DFT results

| formula | space group | theory | states at the Fermi level [per eV per atom] |
|---|---|---|---|
| Y8GaGe3Se4 | R-3m | r2SCAN+rVV10 | 0.45 |